transition-state theory on r²SCAN+rVV10 run on bare Ru(10-10), reaction [C6H6N]* + MoCl5 → Cl* + [C6H6N]MoCl4* at a full inhibitor layer of aniline (bound by aniline → C6H6N* + ½ H2; 3.3 per nm²), 0.92 nm² cell, gas at 10 Pa (remark: not checked against measurements; each molecule is taken to wait as the bound ion; its electronic state is in doubt; r2SCAN+rVV10's magnetism here may be an artefact; the adsorbed precursor is ionized, so this holds only at about one per cell; the product can fall back, so it assumes a further step that takes 1 s; with estimated vibrations) finished: log10 of the net rate per site in s⁻¹, ignoring competing reactions (250 °C) = -4.3, log10 of the net rate per site in s⁻¹, ignoring competing reactions (400 °C) = -3.8, log10 of the net rate per site in s⁻¹, ignoring competing reactions (550 °C) = -4.3
r²SCAN+rVV10 run on amorphous HfO2 with 6.7×10¹⁴ OH/cm², reaction Hf(NMe2)4 → HfC8H24N4(H)* (in which the surface's O-H bond parts, with what it took from the surface in brackets; Hf(NMe2)4 = tetrakis(dimethylamido)hafnium) at a full inhibitor layer of HCOOH (bound by HCOOH + OH* → CHO2* + H2O; 6.7 per nm²), less one molecule per cell,, supercell area of 1.19 nm² (remark: not checked against measurements; one patch of a glass that a learned potential made) finished: reaction energy (from the separated reactants to the adsorbed products) = -1.05 eV
transition-state theory on rev-vdW-DF2//r²SCAN+rVV10 (no better than guessing on published processes) run on Si(110), with one H on each top Si atom versus methylated amorphous SiO2 (a model of SiOCH), with 2.8 Si-CH3 and 1.4 OH per nm², initial uptake of tricarbonyl(2,3-dimethylbutadiene)ruthenium with no inhibitor, P_prec = 10 Pa (remark: this method missed its lab check on sticking probabilities; first steps on ideal surfaces, not a film's selectivity; one patch of a glass that a learned potential made; the limits are for a further step that takes 1 s or no time; the slab may have a lower form; this approach missed its lab check on selectivity; uptake on SiOCH may be too low) finished: lower limit of log10 of the uptake rate on H-terminated Si(110) over that on SiOCH (150 °C) = -4.9, lower limit of log10 of the uptake rate on H-terminated Si(110) over that on SiOCH (250 °C) = -3.8, lower limit of log10 of the uptake rate on H-terminated Si(110) over that on SiOCH (350 °C) = -2.8, upper limit of log10 of the uptake rate on H-terminated Si(110) over that on SiOCH (150 °C) = -2.9, upper limit of log10 of the uptake rate on H-terminated Si(110) over that on SiOCH (250 °C) = 0.2, upper limit of log10 of the uptake rate on H-terminated Si(110) over that on SiOCH (350 °C) = 0.9
optB88-vdW//r²SCAN+rVV10 run on clean Co(0001) surface, reaction Ru(EtCp)(dmpd) → Ru(EtCp)* + dmpd* (Ru(EtCp)(dmpd) = (2,4-dimethylpentadienyl)(ethylcyclopentadienyl)ruthenium), supercell area of 0.84 nm² (remark: not checked against measurements) finished: reaction energy (from the separated reactants to the adsorbed products) = -2.06 eV
r²SCAN+rVV10 run on hydroxylated rutile SnO2(110) (4.7 terminal and 4.7 bridging OH per nm²), reaction Mo(CO)6 → Mo(CO)5* + CO, supercell area of 1.29 nm² (remark: sensitive to the slab's thickness) finished: length of the new Mo-O bond in the product = 2.31 Å
ωB97M-V//r²SCAN+rVV10 run on methylated amorphous SiO2 (a model of SiOCH), with 2.8 Si-CH3 and 1.4 OH per nm², bis(N,N'-diisopropylacetamidinato)cobalt adsorbed, 1.45 nm² cell (remark: not checked against measurements; one patch of a glass that a learned potential made; the slab may have a lower form) finished: molecular adsorption energy (negative if bound) = -1.18 eV
rev-vdW-DF2//r²SCAN+rVV10 run on a-MoO3 surface (4.1 OH nm⁻²) representing the native oxide of molybdenum, reaction C4H9S* + H2O → BuSH + OH* at a full inhibitor layer of butanethiol (bound by BuSH + OH* → C4H9S* + H2O; 4.1 per nm²), supercell area of 1.46 nm² (remark: r2SCAN+rVV10 missed its lab check on layers' densities and losses; one patch of a glass that a learned potential made) finished: reaction energy (from the separated reactants to the separated products) = 0.27 eV
optB88-vdW//r²SCAN+rVV10 run on bare C54-TiSi2(001), reaction Hf(NMe2)4 → Hf(NMe2)3* + NMe2* (Hf(NMe2)4 = tetrakis(dimethylamido)hafnium) at a full inhibitor layer of ethanol (bound by EtOH → C2H5O* + H*; 5.1 per nm²), less one molecule per cell,, 1.57 nm² cell (remark: not checked against measurements; a lower path may exist; from a constrained structure, not a true saddle; the slab has a lower form) finished: transition-state energy (relative to the separated reactants) = 0.36 eV, activation barrier (from the adsorbed state) = 1.41 eV, shift of the transition-state energy by the inhibitor (inhibited less uninhibited surface, each at its best site) = 3.06 eV
transition-state theory on ωB97M-V//r²SCAN+rVV10 run on β-Si3N4(0001) with mixed OH/NH termination (6.0 and 6.0 groups per nm², respectively), reaction N-H* + Ru(C6H6)(chd) → N-Ru(C6H6)(chd·H)* (Ru(C6H6)(chd) = (benzene)(1,3-cyclohexadiene)ruthenium), supercell area 1.50 nm², p_gas = 10 Pa (remark: r2SCAN+rVV10 missed its lab check on sticking probabilities; a higher saddle may lie on the way; a lower path may exist; a spin crossing wasn't calculated; other bonds change too; the path runs on past a lower product; the product can fall back, so it assumes a further step that takes 1 s; the saddle may be that of another motion; the slab has a lower form; with estimated vibrations) finished: log10 of the net rate per site in s⁻¹, ignoring competing reactions (150 °C) = -39.7, log10 of the net rate per site in s⁻¹, ignoring competing reactions (250 °C) = -34.9, log10 of the net rate per site in s⁻¹, ignoring competing reactions (350 °C) = -31.6, log10 of the net rate per site in s⁻¹, ignoring competing reactions (450 °C) = -29.3
ωB97M-V//r²SCAN+rVV10 run on Si(100)-(2×1), with one H on each dimer atom, carrying the product of Si-H* + Ru(cymene)(chd) → Si-Ru(cymene)(chd·H)*, reaction Ru(cymene)(chd·H)* + H2 → Ru(chd·H)(H2)* + cymene (with further changes of bonds), supercell area of 1.18 nm² (remark: not checked against measurements; other bonds change too; the precursor's own reaction is doubtful) finished: reaction energy (from the separated reactants to the separated products) = 0.47 eV
r²SCAN+rVV10 run on NiAl(110) (clean surface), tricarbonyl(trimethylenemethane)ruthenium adsorbed, supercell area of 0.92 nm² (remark: the adsorbed molecule has a nearly broken bond) finished: shortest distance from the molecule's C to the surface's Ni = 1.84 Å, shortest distance from the molecule's O to the surface's Al = 1.97 Å, shortest distance from the molecule's Ru to the surface's Al = 2.71 Å, elongation of the molecule's most stretched Ru-C bond on adsorption = 50 %, net Bader charge of the adsorbed molecule = -1.97 e
transition-state theory on optB88-vdW//r²SCAN+rVV10 run on bare Cu(111), (1-ethyl-1,4-cyclohexadiene)(ethylbenzene)ruthenium adsorbed on a full inhibitor layer of acetic acid (bound by AcOH → C2H3O2* + ½ H2; 6.7 per nm²), 1.48 nm² cell, gas at 10 Pa (remark: not checked against measurements; with estimated vibrations) finished: log10 of the equilibrium fractional coverage by the intact molecule, ignoring reactions (250 °C) = -8.6
RPBE//r²SCAN+rVV10 run on (2×1) oxygen-covered Mo(110) surface (½ ML in threefold sites), reaction Ru(tmm)(CO)3 → Ru(CO)3* + tmm* (Ru(tmm)(CO)3 = tricarbonyl(trimethylenemethane)ruthenium), supercell area of 1.12 nm² (remark: r2SCAN+rVV10 missed its lab check on barriers; a lower, reacted state exists; crowded by its periodic images) finished: activation barrier (from the adsorbed state) = 0.81 eV
r²SCAN+rVV10 run on amorphous TiO2 with 4.1 OH per nm², carrying the product of O-H* + MoO2Br2 → O-MoO2Br* + HBr, H2 adsorbed, supercell area of 1.46 nm² (remark: not checked against measurements; one patch of a glass that a learned potential made; the precursor's own reaction is doubtful) finished: molecular adsorption energy (negative if bound) = -0.09 eV
rev-vdW-DF2//r²SCAN+rVV10 run on H/4H-SiC(0001) (one H on every first-layer Si), MoF6 adsorbed, supercell area of 0.98 nm² (remark: not checked against measurements; an electron probably moves on adsorption; on the hexagonally stacked one of this polytype's two terraces) finished: molecular adsorption energy (negative if bound) = -0.20 eV
transition-state theory on r²SCAN+rVV10 run on clean W(110) surface, reaction Ru(acac)3 → Ru(acac)2* + acac* (Ru(acac)3 = tris(acetylacetonato)ruthenium), supercell area 1.48 nm², p_gas = 10 Pa (remark: this method missed its lab check on sticking probabilities; a higher saddle may lie on the way; a lower path may exist; a structure isn't fully relaxed; crowded by its periodic images; the adsorbed molecule has a nearly broken bond) finished: Arrhenius activation energy of the reaction from the adsorbed state (250 °C) = 1.72 eV, log10 of the prefactor of the reaction from the adsorbed state in s⁻¹ (250 °C) = 14.9, log10 of the rate constant of the reaction from the adsorbed state in s⁻¹ (250 °C) = -1.7, log10 of the forward rate per site in s⁻¹, ignoring the reverse reaction (250 °C) = -1.7
transition-state theory on rev-vdW-DF2//r²SCAN+rVV10 run on a-Al2O3 (F coverage: 7.2 nm⁻²), tricarbonyl(trimethylenemethane)ruthenium adsorbed on a full inhibitor layer of aniline (bound by aniline → aniline*; 0.9 per nm²), supercell area of 1.11 nm² (remark: not checked against measurements; one patch of a glass that a learned potential made; the slab has a lower form; with estimated vibrations) finished: log10 of the rate constant of molecular desorption in s⁻¹ (150 °C) = 12.3
r²SCAN+rVV10 run on Cu2O(100) with 5.6 bridging OH per nm² (a model of copper's native oxide), carrying the product of Ru(cymene)(chd) → C16H21Ru* + H* (by C-H scission, and then H2O leaves to the gas, taking the surface's OH with it), reaction Ru(cymene)(C6H7)* + H2 → Ru(C6H7)(H2)* + cymene (with the co-reactant's H-H bond parted), supercell area of 1.43 nm² (remark: not checked against measurements; a lower path may exist; from a constrained structure, not a true saddle; the precursor's own reaction is doubtful) finished: transition-state energy (relative to the separated reactants) = 1.46 eV
r²SCAN+rVV10 run on clean Ta(110) surface, reaction MoF6 → MoF4* + F* + F*, supercell area of 1.23 nm² (remark: not checked against measurements; a structure isn't fully relaxed; other bonds change too) finished: reaction energy (from the separated reactants to the adsorbed products, with the surface annealed) = -8.38 eV
optB88-vdW//r²SCAN+rVV10 run on bare Pt(111), reaction MoCl5 → MoCl4* + Cl* at a full inhibitor layer of butanal (bound by butanal → C4H7O* + ½ H2; 5.4 per nm²), 1.67 nm² cell (remark: not checked against measurements; the inhibitors move aside, over an unknown barrier; the reference layer relaxed to a lower form) finished: transition-state energy (relative to the separated reactants) = 0.85 eV, shift of the transition-state energy by the inhibitor (inhibited less uninhibited surface, each at its best site) = 3.20 eV
r²SCAN+rVV10 run on TiN(100) (clean surface), reaction MoO2Cl2 → MoO2Cl* + Cl* at a full inhibitor layer of 2,2,6,6-tetramethyl-3,5-heptanedione (enol) (bound by Hthd → C11H19O2* + ½ H2; 1.7 per nm²), supercell area of 1.78 nm² (remark: its electronic state is in doubt) finished: Bader charge of the reacting Ti atom at the transition state = 1.78 e, Bader charge of the reacting Mo atom at the transition state = 1.67 e, Bader charge of the reacting Cl atom at the transition state = -0.68 e
transition-state theory on rev-vdW-DF2//r²SCAN+rVV10 run on amorphous WO3 with 4.1 OH per nm² (a model of tungsten's native oxide), reaction O-H* + Ru(EtCp)2 → O-Ru(EtCp)* + EtCpH (Ru(EtCp)2 = bis(ethylcyclopentadienyl)ruthenium) at a full inhibitor layer of 3-hexyne (bound by hexyne + H* → C6H11*; 2.7 per nm²), less one molecule per cell,, 1.46 nm² cell, gas at 10 Pa (remark: not checked against measurements; from a constrained structure, not a true saddle; one patch of a glass that a learned potential made; the separated products may be too high; with estimated vibrations) finished: log10 of the net rate per site in s⁻¹, ignoring competing reactions (150 °C) = -17.3, log10 of the net rate per site in s⁻¹, ignoring competing reactions (250 °C) = -14.3, log10 of the net rate per site in s⁻¹, ignoring competing reactions (350 °C) = -12.3
transition-state theory on r²SCAN+rVV10 run on wurtzite CoO(0001) with 5.7 bridging OH per nm² (a model of cobalt's native oxide), carrying the product of Ru(dmbd)(CO)3 → Ru(dmbd)(CO)2* + CO, reaction Ru(dmbd)(CO)2* + H2 → Ru(dmbd)(CO)2(H2) (which leaves the surface), 1.40 nm² cell, gas at 10 Pa (remark: not checked against measurements) finished: Arrhenius activation energy of the reaction from the adsorbed state (250 °C) = 1.13 eV, log10 of the prefactor of the reaction from the adsorbed state in s⁻¹ (250 °C) = 11.5, log10 of the rate constant of the reaction from the adsorbed state in s⁻¹ (250 °C) = 0.6, log10 of the reaction probability per collision (250 °C) = -12.4
transition-state theory on HSE06-D3(BJ)//r²SCAN+rVV10 (no better than guessing on published processes) run on H-passivated Ge(100)-2×1 surface (one H per dimer atom) relative to amorphous SiO2 with 4.1 OH groups per nm², initial uptake of (tert-butyl)phosphine with no inhibitor, P_prec = 10 Pa (remark: r2SCAN+rVV10 missed its lab check on sticking probabilities; first steps on ideal surfaces, not a film's selectivity; one patch of a glass that a learned potential made; the limits are for a further step that takes 1 s or no time; the slab has a lower form; this approach missed its lab check on selectivity; uptake on SiO2 may be too low) finished: lower limit of log10 of the uptake rate on H-terminated Ge over that on SiO2 (400 °C) = 3.8, lower limit of log10 of the uptake rate on H-terminated Ge over that on SiO2 (500 °C) = 2.5, lower limit of log10 of the uptake rate on H-terminated Ge over that on SiO2 (600 °C) = 2.4, upper limit of log10 of the uptake rate on H-terminated Ge over that on SiO2 (400 °C) = 10.9, upper limit of log10 of the uptake rate on H-terminated Ge over that on SiO2 (500 °C) = 9.6, upper limit of log10 of the uptake rate on H-terminated Ge over that on SiO2 (600 °C) = 8.7